We ran r²SCAN+rVV10 on PtSeS (P3m1, no. 156) (at 300 kelvin) and found that its median group velocity of heat-carrying phonons along the direction of highest thermal conductivity is 2.4 km s⁻¹ and its median lifetime of phonons carrying heat along the best-conducting direction is 34 ps.

When valence-band holes in Bi2OS2 (P4/nmm, no. 129) is calculated with HSE06 + SOC, the max. power factor/τ (T = 300 K) is 14 ×10¹⁰ W/(m K² s), the max. power factor/τ (T = 600 K) is 25 ×10¹⁰ W/(m K² s) and the max. power factor/τ (T = 900 K) is 35 ×10¹⁰ W/(m K² s).

When orthorhombic CaZrO3 (Pnma) is calculated with r2SCAN meta-GGA, the temperature coefficient of the band gap at 300 K is -0.57 meV/K, the energy gap shift due to zero-point motion is -503 meV, the total bandgap shift (zero-point + thermal) at 300 K is -584 meV, the E_g(300 K) − E_g(0 K) is -81 meV and the average electronic dielectric constant is 4.30.

When electrons in BaSeF6 (R-3m) is calculated with r²SCAN + SOC, the thermopower S with 1e+18 carriers/cm³ at 600 K is -786 μV K⁻¹, the thermopower S with 1e+19 carriers/cm³ at 600 K is -587 μV K⁻¹, the thermopower S with 1e+20 carriers/cm³ at 600 K is -390 μV K⁻¹ and the thermopower S with 1e+21 carriers/cm³ at 600 K is -195 μV K⁻¹.